Cs$_{2}$Na$_{2}$B$_{10}$O$_{17}$ (C2/c); r2SCAN; m$_{e}$* 0.64 m₀
MnMo2Se4S2 (Cc); r2SCAN+rVV10; Pugh's ductility index (B/G) 1.49; longitudinal wave velocity 3.86 km/s; S-wave velocity V$_{S}$ 2.30 km/s; average speed of sound 2.54 km/s; Debye temperature T$_{D}$ 280 K; κ$_{min}$ 0.65 W/mK
C4H24B2MgN4 (P21212); r2SCAN+rVV10; m*$_{DOS}$ (electrons) 1.1 m₀; conduction-band effective DOS at 300 K 2.8e+19 cm^-3; energy of the next conduction band above the lowest one 0.27 eV; effective mass of a hole (m*$_{h}$) 3.4 m₀; density-of-states mass m$_{d}$* for holes 3.4 m₀; VB effective density of states at 300 K 1.6e+20 cm^-3
K$_{3}$TlPu$_{2}$Se$_{6}$ (C2/m); r2SCAN+rVV10 shifted to the HSE06 gap; index of refraction at 6° to the a-axis for a wavelength of 589 nm 2.15; refractive index at 589 nm for light polarized along b 2.55; refractive index at 589 nm nearly normal to the ab plane 2.53
ScMoFe$_{4}$ (F-43m); r2SCAN; net magnetic moment μ 1.38 Bohr magnetons per atom
DyMnCu$_{4}$P$_{3}$ (Pnma); r2SCAN; heat of formation -0.61 eV per atom
YTa$_{2}$B$_{6}$ (P6/mmm); r2SCAN; electronic density of states N(E$_{F}$) with SO coupling 0.22 per eV per atom; cohesion energy calculated with SO coupling 6.95 eV per atom
Ti$_{2}$Pd$_{9}$Cu (P4/mmm); r2SCAN; DOS at E$_{F}$ 0.57 per eV per atom
InV4Se8 (R-3m); r2SCAN; average In Bader charge 1.22 e; average V Bader charge 1.40 e; average Se Bader charge -0.85 e
LiUF$_{5}$ (I4$_{1}$/a); HSE06; calculated band-gap energy 3.34 eV
Cd2Sb2O7 (Fd-3m); r2SCAN; bulk modulus 178 GPa
LaRh$_{3}$Pd$_{2}$ (P6/mmm); r2SCAN; first-neighbor distance r(Rh–Rh) 2.65 Å; NN Rh–Pd separation 2.66 Å; NN La–Pd separation 3.06 Å
PtSbP (P213); r2SCAN; elastic modulus c$_{11}$ 316 GPa; elastic modulus c$_{12}$ 62.3 GPa; elastic modulus c$_{44}$ 77.2 GPa
NpO3 (I4/mcm); r2SCAN; m*$_{DOS}$ (electrons) 3.6 m₀; conduction-band effective DOS at 300 K 1.7e+20 cm^-3; spacing of the two lowest conduction bands in the spin channel of the CBM 0.11 eV; ΔE to next VB (same spin) 0.52 eV
PuB$_{2}$O$_{6}$ (C2); r2SCAN+rVV10; formation energy relative to the convex hull 0.0 meV per atom; cohesive energy per atom 6.37 eV per atom; density ρ 5.28 g/cm^3; ΔH$_{f}$ (incl. SOC) -2.692 eV per atom
Sr$_{2}$Pt$_{3}$CuSb$_{4}$ (P-4m2); r2SCAN; width of the hyperbolic region 0.00 eV; average interband ε₂ between 800 and 2500 nm 28
RbTbZnTe$_{3}$ (Cmcm); r2SCAN+rVV10; energy separation between the two highest valence bands 0.10 eV
Ba3Fe2HfO9 (P-3m1); r2SCAN; mean Fe spin magnetic moment including the spin polarization it induces 3.98 μB
Fe$_{2}$Co$_{5}$ (P-1); r2SCAN; elastic modulus c$_{24}$ -1.7 GPa; elastic modulus c$_{25}$ -32.7 GPa; elastic modulus c$_{26}$ -22.8 GPa; elastic modulus c$_{34}$ -0.7 GPa; elastic modulus c$_{35}$ 31.4 GPa; elastic modulus c$_{36}$ 22.7 GPa
La$_{3}$Mg$_{3}$PtIn$_{2}$ (P-62m); r2SCAN; plasma frequency ω$_{p}$ 2.48 eV; √⟨v_F²⟩ 2.52 ×10⁵ m/s; ρ·λ 23.8 ×10⁻¹⁶ Ω m²; smallest intraband plasma frequency 2.47 eV; maximum plasma energy ħω_p 2.49 eV; ρ$_{0λ}$ along the best axis 23.2 ×10⁻¹⁶ Ω m²
Ba$_{2}$MnPdO$_{6}$ (R-3m); r2SCAN+U; largest on-site spin moment (sphere-integrated) 2.65 μB
CsBiSnI6 (P312); r2SCAN with spin–orbit coupling; r2SCAN band gap with spin-orbit coupling 1.43 eV
YPd3Au2 (Cmmm); r2SCAN; elastic modulus c$_{11}$ 188 GPa; elastic modulus c$_{12}$ 119 GPa; elastic modulus c$_{13}$ 122 GPa; elastic modulus c$_{22}$ 196 GPa; elastic modulus c$_{23}$ 117 GPa; elastic modulus c$_{33}$ 189 GPa
Ba$_{4}$Ag (Fdd2); r2SCAN; ρλ along the worst axis 89.6 ×10⁻¹⁶ Ω m²
skutterudite LaPt$_{4}$Ge$_{12}$; r2SCAN; elastic modulus c$_{11}$ 173 GPa; elastic modulus c$_{12}$ 90.6 GPa; elastic modulus c$_{44}$ 15.7 GPa
SrYPd$_{2}$ (P4/mmm); r2SCAN (remark: metallic, and in good metals electrons carry most of the heat); Pugh's ductility index (B/G) 2.37; longitudinal wave velocity 3.73 km/s; S-wave velocity V$_{S}$ 1.94 km/s; average speed of sound 2.17 km/s; Debye temperature T$_{D}$ 225 K; κ$_{min}$ 0.52 W/mK
Y2RhSe (Cmcm); r2SCAN; unscreened free-electron (Drude) plasma energy 3.61 eV; minimum Drude plasma frequency over polarization directions 1.68 eV; lowest plasmon energy 12.61 eV; α$_{s}$ (opaque sample) 53 %; T$_{lum}$ (film thickness 10 nm) 37 %; width of the hyperbolic region 0.20 eV
Y$_{2}$Ni$_{2}$Ir (C2/c); r2SCAN; plasma frequency ω$_{p}$ 2.38 eV; √⟨v_F²⟩ 2.49 ×10⁵ m/s; ρ·λ 23.5 ×10⁻¹⁶ Ω m²; smallest intraband plasma frequency 2.04 eV; maximum plasma energy ħω_p 2.75 eV; ρ$_{0λ}$ along the best axis 19.4 ×10⁻¹⁶ Ω m²
SrGeF (R-3m); r2SCAN; volume per atom 20.8 Å³/atom
Sr3Zn5 (C2/m); r2SCAN; DOS at E$_{F}$ 0.63 per eV per atom
Sr$_{5}$V$_{3}$O$_{13}$ (P6$_{3}$/m); r2SCAN; average Sr Bader charge 1.67 e; average V Bader charge 2.22 e; average O Bader charge -1.15 e
iron(III) tellurite (Fe$_{2}$(TeO$_{3}$)$_{3}$) (Pnma); r2SCAN+U; calculated smallest direct gap 2.47 eV; calculated band gap including spin-orbit coupling 2.31 eV